{"compound": "triclinic GaS2", "space_group": "P-1", "method": "r2SCAN+rVV10", "magnetic moment [μB per atom]": 0.00}
{"compound": "afwillite (Ca3Si2O6(OH)2·2H2O)", "method": "r2SCAN+rVV10", "magnetic moment [μB per atom]": 0.00}